Computed values

| formula | space group | system | experiment | method | remark | result |
|---|---|---|---|---|---|---|
| ordered Mo$_{0.5}$W$_{0.5}$S$_{2}$ | C2/m | two-dimensional structure, 1-layer | - | AM05 | - | ionization potential 5.87 eV |
| SnZnP$_{2}$ | Fdd2 | - | SnZnP2 (chalcopyrite, I-42d): density = 4.527 g/cm³ (X-ray) | r2SCAN meta-GGA | - | lattice parameter a 7.988 Å; b 7.993 Å; cell length c 11.31 Å; calculated density 4.526 g/cm^3; average nearest-neighbor distance 2.414 Å; average nearest-neighbor distance around P (CN = 4) 2.449 Å |
| α-Ti | P6$_{3}$/mmc | (10$\bar{1}$0) slab, d$_{slab}$ = 5.0 Å | Ti (P63/mmc): mean surface energy = 1.7 J/m² | DFT (PBEsol) | - | surface energy per unit area 2.23 J m-2 |
| AlGaNP | R3m | neutral P vacancy, 28-atom cell | - | HSE06+D4 | doubtful: the moment doesn't fit the electron count, so bands are partly filled on this k-mesh | computed largest E$_{g}$ near the Fermi energy 0.482 eV; computed E$_{gap}$ (HOMO-LUMO) 0.000 eV; net spin magnetic moment per cell 0.750 μB; highest spin magnetic moment among all atomic sites 0.081 μB |
| GaIn$_{4}$P$_{3}$As$_{2}$ | Cm | neutral P self-interstitial, 30-atom simulation cell | - | DFT (PBEsol) | doubtful: the moment doesn't fit the electron count, so bands are partly filled on this k-mesh | net spin magnetic moment per cell 0.731 μB; highest spin magnetic moment among all atomic sites 0.134 μB |
| MgSiO$_{3}$ | - | (100) surface slab, thickness t ≈ 10 Å (ordered-cell indices), Sn substitution at the outermost Si sites | - | revTPSS | - | ionization potential 6.35 eV |
| Sr2SeS | P4/mmm | - | - | HSE06@PBE | - | computed direct band gap 3.323 eV |
| In$_{4}$TeSe$_{2}$S | P3m1 | neutral Se-on-Te antisite (site 2 of 2), vs. pure elements, 48 atoms/cell | - | r²SCAN+D4 | - | defect formation enthalpy ΔH$_{f}$ -0.62 eV |
| TaSe$_{2}$ | P6$_{3}$/mmc | two-dimensional structure, 3L | - | optB88-vdW | - | mean density of states in a window of roughly ±0.2 eV centred on E$_{F}$ 0.817 states/eV per atom |
| WC-type MoP | - | (11$\bar{2}$0) slab, d$_{slab}$ = 4.9 Å | - | optB88-vdW | doubtful: it includes the strain energy of another functional's geometry | surface energy per unit area 2.36 J m-2 |
| GeTe | - | (100) film, about 12 Å thick, with Cd for the outermost Ge | - | rev-vdW-DF2 | - | average nearest-neighbor distance 2.892 Å; separation of the outermost nuclei along the surface normal 9.441 Å; distance from a substituent to the closest unsubstituted atom of the slab 2.894 Å |
| FeNi | - | (101) surface slab, thickness of about 10 Å, with substitution of the outermost Fe by Mn | - | DFT-LDA | - | mean density of states in a window of roughly ±0.2 eV centred on E$_{F}$ 1.050 states/eV per atom; spin polarization around the Fermi energy -12.99 %; highest spin magnetic moment among all atomic sites 2.902 μB |
| HfTiO4 | I-4m2 | (100) surface, 3.9 Å film | - | DFT-LDA | - | surface energy per unit area 0.98 J m-2 |
| PbCaTi2O6 | I-42m | - | - | DFT (PBE) | - | calculated density 6.070 g/cm^3; average nearest-neighbor distance 2.093 Å; lattice parameter a 5.503 Å; cell length c 7.932 Å; average nearest-neighbor distance around Ti (CN = 6) 1.980 Å |
| TiTaC$_{2}$ | P4/mmm | (110) slab, d$_{slab}$ = 10.9 Å | - | LDA (VWN) | - | mean density of states in a window of roughly ±0.2 eV centred on E$_{F}$ 0.326 states/eV per atom |
| c-BN | - | - | band gap = 6.0 eV (cubic, uncertainty 0.5 eV, X-ray emission spectra) | r2SCAN meta-GGA | - | computed energy gap 5.00 eV |